At the PBEsol level, K2Sb2TiS6 [P-3, #147] (remark: doubtful) shows an electron effective mass of 0.70 mₑ. According to PBEsol, double perovskite LiSr2ReO6 [Fm-3m] (+3% uniaxial strain along [111]) has an electron effective mass of 0.89 mₑ. According to PBE, HfZr2SiO8 [I-4, #82] (at 10 GPa) (remark: doubtful) has an electron effective mass of 1.47 mₑ. According to PBE+U, HfZr2TiO8 [Pm] (+3.6% uniaxial strain along [100]) has an electron effective mass of 1.10 mₑ. At the LDA level, MgZn4O5 [Cm, #8] (-2.4% biaxial strain in the (100) plane) (remark: doubtful: the differences between the cells may be largely numerical noise or rounding) shows an electron effective mass of 0.19 mₑ. At the LDA level, Sr2TiSnO6 [P4/mmm] (+1.12% shear strain between [001] and [100]) (remark: doubtful) shows an electron effective mass of 1.63 mₑ. According to PW91, InGaO3 [R3c, #161] (+3% biaxial strain in the (11-20) plane) has an electron effective mass of 0.14 mₑ. According to AM05, monoclinic GaAlO3 [C2/m] (-1% biaxial strain in the (001) plane) has an electron effective mass of 0.32 mₑ. At the r2SCAN level, Pb6S5Se [P-3m1, #164] (+1.5% biaxial strain in the (0001) plane) shows an electron effective mass of 0.18 mₑ. According to r2SCAN, Y2O3 [P-421c, #114] has an electron effective mass of 0.53 mₑ. According to r2SCAN, CsLiCdF4 [P4/mmm, #123] has an electron effective mass of 0.58 mₑ. At the LDA level, AuAlSe2 [Pmn21] (-1.2% uniaxial strain along [100]) (remark: doubtful: the gap is so narrow that the bands may be inverted) shows an electron effective mass of 0.26 mₑ. At the GLLB-SC level, In3GaP4 [Amm2, #38] (-0.75% biaxial strain in the (001) plane) shows an electron effective mass of 0.10 mₑ. At the r2SCAN level, zincblende AgBr (+1% biaxial strain in the (001) plane) shows an electron effective mass of 0.24 mₑ. In the lab, unstrained AgBr (Fm-3m) shows an electron mass of 0.289 m_e (polaron mass, low temperature, cyclotron resonance). According to mBJ, theta-Al2O3 [C2/m, #12] (-2% uniaxial strain along [001]) has an electron effective mass of 0.43 mₑ. At the r2SCAN+D3(BJ) level, ZrSnSSe3 [P3m1, #156] (+1.2% biaxial strain in the (0001) plane) shows an electron effective mass of 0.45 mₑ. At the PBE level, Tl6NbAsSe8 [P-43m, #215] (-3% biaxial strain in the (001) plane) shows an electron effective mass of 0.35 mₑ. According to PBE+D3, Al3PAs2 [Cm, #8] (remark: doubtful) has an electron effective mass of 0.32 mₑ. At the r2SCAN level, a 2D form of HfPtS2Se2 (+1.6% biaxial strain in its plane) shows an electron effective mass of 0.38 mₑ. According to PBE, TiSn3O8 [I-42m, #121] has an electron effective mass of 0.34 mₑ. At the PBEsol level, NaPF4 [Cmcm] (on the lattice of NaBF4) shows an electron effective mass of 1.38 mₑ. At the r2SCAN level, AlH3 [R-3c] (-0.8% biaxial strain in the (0001) plane) shows an electron effective mass of 0.34 mₑ. At the r2SCAN level, Ge4SSe7 [C2, #5] (+0.5% biaxial strain in the (010) plane) shows an electron effective mass of 1.40 mₑ. According to PBEsol, PbCaTi2O6 [Pmm2, #25] (remark: doubtful) has an electron effective mass of 0.84 mₑ. At the GFN1-xTB (tight binding) level, a sheet of MoW3Se8 shows an electron effective mass of 0.58 mₑ. According to PBE, KLiO8I2 [R-3m, #166] (at 2.5 GPa) has an electron effective mass of 0.47 mₑ. At the LDA level, Al2AsSb [Pmm2, #25] shows an electron effective mass of 0.14 mₑ. According to vdW-DF, BaPbZr2O6 [Pmm2, #25] (+3% uniaxial strain along [001], other dimensions held) (remark: doubtful) has an electron effective mass of 0.71 mₑ. According to PBE+D3(BJ), W5S6Se4 [Cm, #8] (remark: doubtful) has an electron effective mass of 0.52 mₑ. According to PBE+D3(BJ), Ge2CO2 [I-4m2, #119] has an electron effective mass of 0.28 mₑ. At the LDA level, Sn2S3Se [Imm2] (-2.4% uniaxial strain along [100]) shows an electron effective mass of 0.37 mₑ. According to LDA, Cu2InScO4 [P2/m, #10] (on the lattice of Cu2InAlO4) has an electron effective mass of 0.67 mₑ.